At the PET-MAD-S 1.6 (machine-learned potential) level, a wurtzite zinc oxide(10$\bar{1}$0) slab (5.7 Å thick film) shows a γ$_{surf}$ of 1.0 J/m².
According to DFT (LDA), a wurtzite indium antimonide(11$\bar{2}$0) slab [P6$_3$mc] (11.4 Å thick film) has a γ$_{surf}$ of 0.5 J/m².
At the DFT (PBE) level, the (10-10) surface of NiZnSn2 [P-3m1] (10.8 Å film) (remark: doubtful: it includes the strain energy of another functional's geometry) shows a γ$_{surf}$ of 0.7 J/m².
At the EAM (force field) level, the (100) surface of PtCuAl4 [I422] (12.3 Å film) shows a γ$_{surf}$ of 1.3 J/m².
According to DFT (LDA), a Ni$_3$Sn$_4$(001) slab [C2/m] (14.9 Å thick film) has a γ$_{surf}$ of 1.2 J/m².
According to DFT (PBE), the (11-20) surface of TaW2N3 [P-6m2] (4.4 Å film) has a γ$_{surf}$ of 2.2 J/m².
At the DFT (PBEsol) level, a Ru$_2$GeSi(001) slab [P2$_1$] (14.3 Å thick film) shows a γ$_{surf}$ of 2.5 J/m².
According to PET-OMat-S (machine-learned potential), a CdSn$_2$Te$_3$(10$\bar{1}$0) slab [P$\bar{3}$m1] (3.9 Å thick film) has a γ$_{surf}$ of 0.3 J/m².
At the PET-OMat-S (machine-learned potential) level, a (110) slab of CsCl (cesium chloride) [Pm$\bar{3}$m] (14.0 Å thick film) shows a γ$_{surf}$ of 0.1 J/m².
At the revPBE level, a LaCuSbO(101) slab [P4/nmm] (7.6 Å thick film) shows a γ$_{surf}$ of 0.7 J/m².
According to DFT (LDA), a rock-salt hafnium nitride(001) slab (11.4 Å thick film) has a γ$_{surf}$ of 1.9 J/m².
According to DFT (PBEsol), a Cu$_2$NI(100) slab [C2] (9.4 Å thick film) has a γ$_{surf}$ of 0.3 J/m².
According to EAM (force field), an Au$_2$AgPd(11$\bar{2}$0) slab [P$\bar{6}$m2] (8.7 Å thick film) has a γ$_{surf}$ of 1.3 J/m².
According to DFT (PBE), a Ge$_3$C(11$\bar{2}$0) slab [P$\bar{6}$m2] (9.1 Å thick film) has a γ$_{surf}$ of -0.2 J/m².
At the MEAM (force field) level, a L10 CoNi(110) slab [P4/mmm] (8.6 Å thick film) shows a γ$_{surf}$ of 2.0 J/m².
According to MACE-MPA-0 (machine-learned potential), a WMoSi$_4$(100) slab [C2/m] (15.6 Å thick film) has a γ$_{surf}$ of 2.2 J/m².